Simulation summary

Compound & Space group & System & Functional & Remark & Result \\
\hline
ZrBrCl & P2$_{1}$/m & nanosheet, 2-layer stack & HSE06+D3 & - & ionization potential 4.80 eV \\
RhIr$_{4}$ & R$\bar{3}$m & neutral Rh$_{Ir}$ center (next to 9 Ir and 3 Rh), Rh-rich limit, 35-atom supercell & r2SCAN & - & formation energy -0.06 eV \\
MgCdZn2S4 & P3m1 & Ag substituting for Cd, 1 in 4 & PET-OMAD-S (machine-learned potential) & - & substitution energy 1.59 eV \\
BaSrZnWO6 & F-43m & neutral Zn-on-Sr antisite, 40-atom cell & r2SCAN & doubtful: the cell's symmetry or starting geometry may have kept it from a lower structure & mean outward shift of the defect site's first shell of neighbours -0.020 Å; largest shift of a host atom 0.028 Å \\
NaMnSi2O6 & C2/c & neutral O vacancy (site 1 of 3), 40-atom cell & HSE06 & - & theoretical widest gap near the Fermi level 2.096 eV; theoretical gap between filled and empty levels 2.096 eV; net spin moment of the cell 16 μB; largest spin moment on one atom 4.137 μB \\
cubic HgF$_{2}$ (110) surface & - & thickness t = 21.5 Å & BEEF-vdW & doubtful: it includes the strain energy of another functional's geometry & surface energy 0.40 J/m² \\
V$_{2}$TiZrN$_{4}$ & R3m & - & MVS & - & density of states within about 0.4 eV of the Fermi level 0.597 states/eV per atom \\
Ca2Rh4InSb3 & P-4m2 & - & HSEsol & - & density of states within about 0.4 eV of the Fermi level 0.444 states/eV per atom \\
NpFe4Al8 & I4/mmm & Si substituting for Al (14-fold site), 12.5% Si & PBEsol & - & largest spin moment on one atom 3.118 μB \\
AlP$_{3}$ & R$\bar{3}$m & - & HSE06 & - & theoretical band gap 0.00 eV \\
PbSn5Te6 & C2/m & (010) surface, 13.4 Å film & r2SCAN & - & mean distance to the nearest neighbour 2.997 Å; distance between the film's outermost nuclei 11.62 Å; shortest distance between two atoms 2.956 Å \\
MoWS$_{2}$Te$_{2}$ & R3m & Bi$_{S}$ center (next to 3 Mo), 1/8 substitution & r2SCAN+rVV10 & - & substitution energy 2.31 eV \\
SrCl$_{4}$ & P$\bar{1}$ & - & PBEsol+D3(BJ) & doubtful & mean electron effective mass 1.80 electron masses \\
Al$_{5}$CuCo$_{4}$ & P4/mmm & - & r2SCAN & - & volume 11.6 Å³ per atom \\
BiSbO$_{4}$ & I4$_{1}$/a & - & PBEsol+U & - & mean electron effective mass 0.75 electron masses \\
HfCs$_{2}$Cl$_{4}$Br$_{2}$ (010) surface & C2/m & thickness t = 14.7 Å & HSE06 & - & theoretical smallest direct gap 4.953 eV \\